DFT results

| Compound | Space group | Case | Method | Remark | Energy relative to the ordered Cm structure [meV per atom] |
|---|---|---|---|---|---|
| ZnCd3S4 | No. 8 | P1 chemical order, 46% hetero-pairs | MACE-MPA-0 (machine-learned potential) | - | -5.887 |
| Li3PSeS3 | Aem2 | - | HSE06 | doubtful: it includes the strain energy of another functional's geometry | 0.784 |
| In2SbAs | No. 1 | - | PBE+D3(BJ) | doubtful: it includes the strain energy of another functional's geometry | 1.306 |
| MgZnO2 | No. 156 | - | rigid-ion Morse (force field) | - | 0.608 |
| Ge2BiSbTe5 | No. 1 | P1 chemical order, 67% hetero-pairs | PBEsol | doubtful: the cells may differ in a second way, such as a distortion that only some of them made, so their differences needn't come from the stated change | -2.164 |
| Sc3Al2InN6 | No. 2 | P-1 chemical order, 43% hetero-pairs | LDA | doubtful: it includes the strain energy of another functional's geometry | -1.636 |
| Sc2GeSiO7 | No. 12 | C2/m chemical order, 0% hetero-pairs | r2SCAN | doubtful: it includes the strain energy of another functional's geometry | 1.826 |
| InGa3AlN5 | No. 1 | P1 chemical order, 60% hetero-pairs | GFN1-xTB (tight binding) | - | 4.405 |
| MgCdZn2O4 | No. 1 | P1 chemical order, 60% hetero-pairs | SevenNet-l3i5 (machine-learned potential) | - | -10.12 |
| Mg2BrCl3 | No. 2 | - | MACE-MPA-0+D3(BJ) (machine-learned potential) | - | -1.908 |
| InGaAlAs3 | No. 43 | - | PBE+D3(BJ) | doubtful: it includes the strain energy of another functional's geometry | 4.165 |
| Sn2Sb2Te5 | No. 2 | P-1 chemical order, 50% hetero-pairs | LDA | doubtful: it includes the strain energy of another functional's geometry | 0.239 |
| ScInN2 | No. 123 | - | PBEsol | - | 16.54 |
| Ge2Sb2Te5 | No. 1 | P1 chemical order, 44% hetero-pairs | r2SCAN | doubtful: it includes the strain energy of another functional's geometry | -0.096 |
| GaAlAs2 | No. 1 | P1 configuration | PBEsol | doubtful: it relaxed to a cell whose proportions differ from the given one's by over 8% | 0.012 |
| Nb4As3P | P1 | P1 order with 44% unlike pairs | SevenNet-0 (machine-learned potential) | - | 2.484 |
| Cd2SSe | No. 156 | - | r2SCAN | - | 1.653 |
| AlGa3As2Sb2 | No. 1 | P1 chemical order, 42% hetero-pairs | LDA | doubtful: it includes the strain energy of another functional's geometry | -19.49 |
| In2GaAlN4 | P1 | P1 order with 56% unlike pairs | GFN1-xTB (tight binding) | - | 0.121 |
| InGa2AlSb4 | No. 1 | P1 chemical order, 80% hetero-pairs | HSEsol | doubtful: it includes the strain energy of another functional's geometry | -2.038 |
| CoCu | No. 12 | R-3m configuration | PET-OMat-S (machine-learned potential) | - | 13.66 |
| CrMoN2 | No. 51 | - | MACE-MPA-0 (machine-learned potential) | doubtful: the cells may differ in a second way, such as a distortion that only some of them made, so their differences needn't come from the stated change | 24.57 |
| Hg2SSe | No. 26 | - | PBEsol | - | -2.407 |
| WMoN2 | No. 58 | - | PET-MAD-S 1.6 (machine-learned potential) | doubtful: the cells may differ in a second way, such as a distortion that only some of them made, so their differences needn't come from the stated change | 43.94 |